Simulation summary

1. CH₃OH(ads) → CH₃O(ads) + H(ads) on Mo(110) at a Cl precoverage of 8.9 nm⁻², supercell area of 1.12 nm²: rev-vdW-DF2 (remark: this method missed its lab check on clean surfaces' barriers) energy barrier for the surface reaction from the adsorbed initial state 0.74 eV, TS energy vs. gas-phase reactant 0.54 eV
2. β-Ga2O3 in C2/m, S on O's site next to a vacancy of O, on the O site with 3 Ga neighbours at a mean 1.91 Å and the O site with 3 Ga neighbours at a mean 1.91 Å, net spin 1 μB at charge +1 and 0 μB at charge 0, in a metastable form at charge 0: HSE06 + one-dimensional multiphonon theory (remark: one charge is never the lowest (negative U); near or past the s-wave limit, so it only shows fast capture; such values missed their lab check badly, and real capture can be far faster) σn (direct multiphonon, 300 K, q = +1) 4.1e-12 cm², σn (direct multiphonon, 150 K, q = +1) 8.9e-12 cm², σn (direct multiphonon, 450 K, q = +1) 2.4e-12 cm², electron capture coefficient Cn at 300 K by direct multiphonon capture, initial charge state +1 9.1e-05 cm³/s, local Arrhenius activation energy of the electron-capture cross-section σn at about 300 K, trap charge +1 before capture -0.03 eV
3. bare (111)-oriented nickel surface, ordered monolayer of the sulfonic acid C6H6O3S (R-SO3H → RSO3* + ½ H2, R = phenyl): optB88-vdW on rev-vdW-DF2 geometries (remark: not checked against measurements; a small difference, which magnifies errors) ΔE per added molecule (3.21 → 3.85 molecules/nm², ΔE < 0 favorable) -1.5 eV, ΔE per added molecule (3.85 → 4.81 molecules/nm², ΔE < 0 favorable) -1.4 eV
4. one excess Hf atom in hydrogenated a-SiN at 20 at.% H, EF = E_CBM − Eg/2: r²SCAN+rVV10 on r²SCAN geometries (remark: not checked against measurements; the glass is a bond-switching model; no lower charge was tried) lowest-energy charge state 0.00 e
5. amorphous indium-zinc oxide (1:2 In:Zn), O atom (neighbours Zn at 1.97 Å (which has 4 O), Zn at 1.98 Å (4 O), Zn at 2.02 Å (4 O), In at 2.16 Å (6 O)), sample 3, generated by quenching, no defect introduced, smeared by 1 eV, energy axis anchored to the peak position measured for ZnO: LAK with a full core hole on r²SCAN geometries (remark: not checked against measurements; a learned potential made the glass) O K-edge absorption cross section at the 1st of 3 peaks 1.05 Mb, O K-edge XAS intensity at the top of peak 2 of 3 (as a cross section) 0.88 Mb, O K-edge NEXAFS cross section at the 3rd of 3 maxima 0.36 Mb
6. short-circuited W(110)/Pca2_1-Hf₀.₅Zr₀.₅O₂(001)/W(110) heterostructure, 8 cation planes thick, ordered alloy, bcc W strained to fit the film, abrupt single-domain model, polarization counted from cubic fluorite, with Hf in place of all the outermost cations at its top interface, at the bottom electrode: PBEsol on r²SCAN+rVV10 geometries (remark: the same calculation in r2SCAN+rVV10 missed its lab check; includes any change in the interface's bonding) n-type Schottky barrier for P away from the electrode relative to P toward it -0.49 eV
7. rock salt GaN with Be on 12.5% of the cation sites and Hf on 12.5% of the cation sites, stress-free, one quasi-random Ga36Be6Hf6N48 cell: PBEsol (remark: the same calculation in r2SCAN+rVV10 missed its lab check) relative energy (wurtzite phase = 0) 588.0 meV per formula unit
8. product-side complex on the gas-phase ligand-exchange pathway from SiH(OCH₃)₃ + AlH₃ to SiH₂(OCH₃)₂ + AlH₂(CH₃O), S = 0: r²SCAN-D4//ωB97X-D3(BJ) (remark: not checked against measurements) 298 K enthalpy referenced to the isolated reactants -129.4 kJ/mol
9. Cu2Al3 in P-3m1, free-standing 0.5 nm thick (0001) film, 5 atomic layers, both faces Al-terminated and cut 0.95 Å above the next Cu layer, 300 K, current along [1-100]: PBEsol on rescaled r²SCAN geometries (remark: not checked against measurements) G_ball/W 7.32 G₀/nm, Sharvin conductance per unit cross section GSh/A 1.14 ×10¹⁵ S/m², ballistic G/A as a fraction of the bulk value 1.92, bulk-normalized conductivity (CRTA, same τ as bulk) 1.96
10. the aqueous cleavage of the Sn-O bond of SnF3-OSn(OH)3 (a cluster model of SnO2) by OH⁻, 3 further explicit waters, etchant at 1 mol/L, hydrolysis: ωB97M-V/C-PCM//B3LYP-D4 (remark: this method missed its lab check; the metal has fewer neighbors than in many solids, so may react far more easily than its film; the metal may hold too few waters; ωB97M-V's barriers on metals are below measured ones; forms with a further bridge, which can be much lower, were left out) maximum Gibbs energy rise from the reactants or any minimum to a later transition state at 25 °C 76.6 kJ/mol, log10 of the Eyring rate constant per bond (s⁻¹) at 25 °C and 1 M etchant -0.6
11. HZO in Pc, monoclinic, complex of W on the Hf site and an O vacancy, polar orthorhombic phase, Hf and Zr in alternate (001) planes, charge +1, spin 1/2, on the O site with 2 Hf and 2 Zr at a mean 2.19 Å, about C1 symmetry, nucleus: Zr with 6 O at 2.03 to 2.34 Å, 3.35 Å from the atom with the most spin: r²SCAN on HSE06 geometries (remark: hardly checked against measurements for such a metal; the isotropic part lacks core polarization; in a test radical the isotropic part was over 25% off the all-electron value) ⁹¹Zr dipolar hyperfine term T (A∥ = a_iso + 2T) 0.92 MHz
12. rutile germania in P4₂/mnm, tetragonal, vacancy on O's site, charge q = 0, n_def = 1×10²⁰ cm⁻³: PBEsol (partly with r²SCAN force constants) + T-matrix and Boltzmann transport (remark: the same calculation in r2SCAN missed its lab check; a lower structure may have been missed; this charge state may not be the stable one) average rate of phonon scattering by defects at 1.5 THz 2.3 ns⁻¹, average rate of phonon scattering by defects at 2 THz 11 ns⁻¹, average rate of phonon scattering by defects at 3 THz 180 ns⁻¹, average rate of phonon scattering by defects at 4 THz 77 ns⁻¹, average rate of phonon scattering by defects at 6 THz 63 ns⁻¹, average rate of phonon scattering by defects at 8 THz 80 ns⁻¹
13. wurtzite gallium(III) nitride, complex of In on the Ga site and a Ga vacancy, charge 0, spin 3/2, about Cs symmetry, nucleus: Ga with 4 N at 1.92 to 1.95 Å, 3.88 Å from the atom with the most spin, mean of 2 alike: r²SCAN on HSE06 geometries ⁶⁹Ga quadrupole coupling constant 9.49 MHz, Voronoi atomic spin population ρ -0.006 electrons
14. θ-Al2O3 in C2/m, Mg on Al's site next to a vacancy of O, charge 0, spin 1/2, on the O site with 3 Al at a mean 1.83 Å and the Al site with 6 O at a mean 1.93 Å, about C1 symmetry, nucleus: O with 3 Al at 1.80 to 1.95 Å and 1 Mg at 2.10 Å, 4.24 Å from the atom with the most spin: HSE06 (remark: this charge is never the stable one) ¹⁷O Fermi contact term -15.2 MHz, ¹⁷O dipolar hyperfine coupling T (A∥ = a_iso + 2T) -2.41 MHz, quadrupolar coupling constant χ of oxygen-17 -2.17 MHz, asymmetry parameter η 0.72, Voronoi atomic spin population ρ 0.017 electrons, Ns↑ − Ns↓ in the atom's PAW sphere 0.002 electrons
15. clean Si(001)-2×1, with its top two layers of Ge, band of the wag of AsH2 bonded to Ge (one mode per cell) at the reacting site after the step AsH3(g) → AsH2* + H* (at the two atoms of one dimer (bare Ge and bare Ge)), 2.4 nm² surface cell: rev-vdW-DF2 (remark: the product may have lower forms) harmonic wavenumber 564 1/cm
16. MoF₆ adsorbed on bare Ti-terminated TiN(111), molecular adsorbate, areal density 1.08 nm⁻²: rev-vdW-DF2 (remark: at best metastable, as a reacted form is lower in r2SCAN+rVV10) shortest interfacial F-Ti bond, adsorbate F to substrate Ti 1.95 Å